- B2 RuAl (Pm-3m), dilute Nb solute: r2SCAN (remark: it replaces Al) heat of solution at saturation 0.03 eV, change of volume 5.4 Å³ per solute atom, strongest binding with a neighbouring vacancy -0.12 eV